Simulation summary

reaction MoO₂HCl(g) → MoO₂H(g) + Cl(g) / ωB97M-V//ωB97X-D3(BJ) (remark: not checked against measurements) / bond cleavage energy at 0 K: 4.42 eV
a free-standing (001) film of 8 cation layers cut from polar orthorhombic (Pca21) Hf0.5Zr0.5O2, polar axis c, Hf and Zr in alternate planes, with 1 × (OH⁻ added on the positive face and H⁺ added on the negative face) per 26 Å² cell / r2SCAN+rVV10 (remark: not checked against measurements) / surface stress along the 5.04 Å cell edge (tensile positive): 2.22 N/m / surface stress component perpendicular to the 5.04 Å axis (positive in tension): -0.46 N/m / magnitude of the surface stress f_xy (x along the 5.04 Å cell edge): 2.49 N/m
bare TiN(100) slab, reaction imidazole → C3H3N2* + H* (by C-H scission, on the surface's metal atoms), A = 1.16 nm² per cell / r2SCAN+rVV10 (remark: this method missed its lab check on barriers; its electronic state is in doubt) / activation barrier from the adsorbed state: 1.06 eV / transition-state energy referenced to the reactants at infinite separation: -0.08 eV
gas-phase dissociative ionization e⁻ + TiCp2Cl → TiCpCl⁺ + Cp + 2 e⁻ / PBE0-D3(BJ)//ωB97X-D3(BJ) (remark: not checked against measurements) / 0 K thermochemical threshold energy: 10.31 eV
HfF₄ adsorbed on the bare (0001) facet of Ru, not dissociated, surface concentration 0.99E14 cm-2 / vdW-DF2 / shortest adsorbate–surface Hf–Ru distance: 2.76 angstrom
α-cristobalite SiO₂ (101) with silanol number α_OH = 4.9 nm⁻² (single silanols), surface O atom (bonded to Si, and to Si of the adsorbate; level with the adsorbate-free surface's top heavy atom) beside the adsorbed product of the step O-H* + SiMe2(NMe2)2 → O-SiMe2(NMe2)* + HNMe2, surface coverage 0.61 nm⁻² / HSE06 ΔSCF on r2SCAN+rVV10 geometries (remark: its lab check passed, but had no case like this; the product may have lower forms) / E_B(O 1s) (adsorbate-free surface E_vac = 0, calibrated to one experimental line): 537.64 eV / ΔBE(O 1s) vs. the substrate peak: -0.32 eV
non-crystalline ZrSiO₄, reaction Si-O + H2O → Si-OH + H-O of one molecule with one Si-O bond, reaction at Si in 4-fold O coordination, cleaving a representative 1.64 Å bond to O that is linked to 1 Si and 2 Zr at 113° and 132° to the cleaved bond / transition-state theory on r2SCAN+rVV10 (remark: not checked against measurements; a learned potential made the glass; other bonds change too; the search is unsure in glasses with a metal; the highest of 3 saddles; the H passes by way of another atom; a higher saddle may lie on the way; no tunnelling or back reaction) / log₁₀ of the pseudo-first-order rate constant per bond in s⁻¹, in equilibrium with gas at 1 bar and 400 °C: -3.5 / log₁₀ of the pseudo-first-order rate constant per bond in s⁻¹, in equilibrium with gas at 1 bar and 900 °C: 0.1
Co segregated at the fcc Cu Σ5 (310)[001] symmetric tilt GB, 1.24 at/nm² of solute / RPBE (remark: the same calculation in r2SCAN missed its lab check; the functionals disagree on the sign) / strongest-binding-site segregation energy, relative to the most stable site in bulk Cu (negative if bound): 0.07 eV
additional O atom in a-W₄N, mean over cells, most stable site half filled in equilibrium with ideal triplet O2 gas / RPBE on rescaled r2SCAN geometries (remark: not checked against measurements; the glass itself settled at a site, which makes this unsure; a most stable site has a host atom moved to another place, and a lower one may have been missed; a learned potential made the glass) / decadic logarithm of the 25 °C gas pressure in bars: -64.4 / decadic logarithm of the 100 °C gas pressure in bars: -49.5 / decadic logarithm of the 400 °C gas pressure in bars: -23.2
uncovered (111) face of CoSi₂ with a terminal silicon–cobalt–silicon trilayer, surface Si atom (bonded to 3 Co and 3 Si, and to Co of the adsorbate; 0.1 Å above the adsorbate-free surface's top heavy atom) beside reacted Co2(CO)8 (split into 2 × C4CoO4 (on Co and Si)), surface coverage 0.91 nm⁻² / PBEsol ΔSCF on r2SCAN+rVV10 geometries (remark: its lab check passed, but had no case like this; other products may be lower) / Fermi-referenced Si 2p3/2 XPS binding energy calibrated to a single measured peak: 99.33 eV / ΔBE(Si 2p3/2) vs. the substrate peak: -0.24 eV
SiO₂ on (110)-oriented Si, O atom (bonded to 2 Si at 1.61 to 1.62 Å with an angle of 153°; 2.5 Å from the defect's centre; 4.9 Å into the amorphous SiO2 from the interface) at an O vacancy (charge 0; 5.5 Å into the amorphous SiO2 from the interface) in a stack / HSE06 ΔSCF (remark: atoms' shifts narrowly missed their lab check; one small model of the interface) / O 1s core-level shift relative to the same atom in the defect-free structure: -0.12 eV
Si-N bond-breaking reaction in wet etching of silicon nitride by aqueous HF plus H₃O⁺ (cluster model Si(NH₂)₃-NHSi(OH)₃), associative route in 1 M pre-associated etchant with 3 extra explicit solvent waters / r2SCAN-D4/SMD//B3LYP-D4 (remark: this method missed its lab check) / Gibbs energy of the eighth transition state relative to the separated reactants (Si-N breaks, 25 °C): -114.1 kJ/mol / relative free energy of the product complex (PC) at 25 °C, with the sum of the isolated reactants set to zero: -192.0 kJ/mol
decomposition of adsorbed CH₂CH to adsorbed CH₂ and adsorbed CH on the Mo(321) surface / harmonic transition-state theory on optB88-vdW//rev-vdW-DF2 (remark: the same calculation in rev-vdW-DF2 missed its lab check on barriers; the barrier may be too low, as DFT didn't follow the whole path) / log10(k_f/s⁻¹) at 200 °C: 5.7 / log10(k_f/s⁻¹) at 300 °C: 7.1 / log10(k_f/s⁻¹) at 400 °C: 8.1 / log10 of the reverse reaction rate per site in s⁻¹ at unit coverages and 300 °C: 4.4
elementary step SiClF* → SiF* + Cl* on the Si-terminated (011) surface of IrSi (axes b < a < c) / rev-vdW-DF2 (remark: this method missed its lab check) / forward activation barrier from the adsorbed reactant: 0.44 eV
gas-phase reaction Cr(C6H6)(CO)3 → Cr(C6H6)(CO)2 + CO / r2SCAN-D4//PBE0-D3(BJ) (remark: this method missed its lab check; a ground state's spin is unsure) / BDE at 298 K: 223.2 kJ/mol
aminated monoclinic HfO₂(001) surface carrying 3.8 μ-NH₂ and 3.8 μ-OH groups per nm², etch step *Hf + *OH + HI(g) → *Hf-I + H2O(g) (HI turning OH into H2O), surface area of 1.06 nm² per cell / rev-vdW-DF2//r2SCAN+rVV10 (remark: not checked against measurements; the surface is metastable, as it has a lower form) / adsorption energy E_ads prior to reaction, with negative values for exothermic adsorption: -0.25 eV
clean silicon (001) 2×1 surface under an equibiaxial in-plane strain of −1.5%, reaction In (adatom) + Si (top layer) → In (top layer) + Si (adatom) (an adatom's exchange into the top layer), A = 2.29 nm² per surface cell / r2SCAN+rVV10 (remark: not checked against measurements) / reaction energy: 0.96 eV
Mg in place of one Si atom 0.5 Å below the Si-terminated tetragonal MoSi2(112) surface / BEEF-vdW on rescaled rev-vdW-DF2 geometries (remark: the same calculation in rev-vdW-DF2 missed its lab check on pure metals) / reaction energy ΔE for host + Mg(s) → Mg-substituted host + Si(s): -0.02 eV / segregation energy E_seg with respect to the same type of site at a depth of 4.4 Å (negative if this site is favoured): -1.50 eV
otherwise H-covered Si(001)-2×1, reaction GeH3* + H* → GeH2* + H2(g) (elimination from an adsorbed fragment; the group's H leaves with the other site's H) at neighbouring atoms of two dimers in one row (Si-GeH3 and Si-H), 2.36 nm² cell / transition-state theory on rev-vdW-DF2//r2SCAN+rVV10 (remark: not checked against measurements) / log10 k (k in s⁻¹) at 400 °C: -6.0 / log10 k (k in s⁻¹) at 600 °C: -1.6 / log10 k (k in s⁻¹) at 800 °C: 1.2 / log10 k (k in s⁻¹) at 1000 °C: 3.1
cleavage of the Si–O bond by aqueous HF₂⁻ in the Si(OH)₂F-OSi(OH)₃ cluster model of SiO₂, associative attack at 1 molar etchant, with 3 more water molecules included explicitly / DLPNO-CCSD(T)/CBS//B3LYP-D4 plus ωB97M-V/SMD solvation (remark: this method missed its lab check) / Gibbs free energy of association of the separated reactants into the reactant complex at 25 °C: 5.4 kJ/mol / Gibbs free energy of the first transition state (Si-F bond formation and H transfer) relative to the separated reactants at 25 °C: 28.0 kJ/mol / free energy of intermediate 1 (adduct) at 25 °C with respect to the separated reactants: 2.1 kJ/mol / relative free energy at 25 °C of the adduct formed as the second intermediate, with the sum of the isolated reactants set to zero: 26.0 kJ/mol / relative Gibbs energy of TS3 (Si-O scission, 25 °C, separated reactants = 0): 37.5 kJ/mol / relative free energy of the product complex (PC) at 25 °C, with the sum of the isolated reactants set to zero: -16.6 kJ/mol
anatase TiO₂:Sc (2 Sc replacing Ti, 1 O vacancy, 24-formula-unit cell), lowest-energy configuration found, zero stress, space group Pmm2, ideal anatase axes a ≤ b / PBEsol (remark: the same calculation in r2SCAN+rVV10 missed its lab check) / frequency of the a-polarised soft phonon: 118 cm^-1 / frequency of the soft mode polarized along b: 239 cm^-1 / soft-mode frequency along the c axis: 313 cm^-1 / a-axis soft-mode contribution normalized to the a-axis ionic dielectric constant: 0.10 / soft-mode share of the b-axis lattice permittivity: 0.45 / fraction of the c-axis ionic permittivity due to the soft mode: 0.44
barium silicide (BaSi₂) (space group P6/mmm), after r2SCAN structural relaxation / r2SCAN + Boltzmann transport with a constant mean free path (remark: this method missed its lab check; the lattice has imaginary phonons at 295 K in one or more functionals; the bands' parts of the mean Hall coefficient nearly cancel, so unequal scattering could change even its sign; so anisotropic that a polycrystal's value can lie far from the mean) / Hall carrier concentration n_H at 295 K (from the magnitude of the mean R_H): 12.0 ×10²² cm⁻³ / Hall mobility per nm of mean free path at 295 K: 0.422 cm²/Vs
wurtzite Al₀.₇₅Sc₀.₂₅N doped with 12.5% B on the cation sites, 0 GPa, Al₃₀Sc₁₂B₆N₄₈ quasirandom supercell, single configuration / r2SCAN (remark: not checked against measurements) / lattice constant a: 3.202 angstrom / c-axis lattice parameter: 4.873 angstrom
amorphous gallium-zinc oxide (1:1 Ga:Zn), metal with a share of the trapped electrons at an O vacancy holding one H (charge -1; with two electrons trapped on metals) / r2SCAN ΔSCF (remark: not checked against measurements; a learned potential made the glass; without the cell's charged background, about 0.2 eV higher per unit of positive charge; most sites are probably less stable than at charge +1) / Ga 2p core-level shift (CLS) averaged over 8 Ga sites and referenced to the mean Ga binding energy in the defect-free film: -0.64 eV / lower end of the range of Ga 2p binding-energy shifts ΔE_b at 8 Ga sites (zero at the Ga mean of the film without defects): -1.13 eV / E_b(Ga 2p, highest of 8 Ga sites) − E_b(Ga 2p, defect-free film mean): -0.34 eV / Zn 2p core-level shift (CLS) averaged over 4 Zn sites and referenced to the mean Zn binding energy in the defect-free film: -0.03 eV / lower end of the range of Zn 2p binding-energy shifts ΔE_b at 4 Zn sites (zero at the Zn mean of the film without defects): -0.48 eV / E_b(Zn 2p, highest of 4 Zn sites) − E_b(Zn 2p, defect-free film mean): 0.31 eV